Computed values

PdTe2 [R-3m] | r2SCAN | centre of the filled Pd d states: -4.03 eV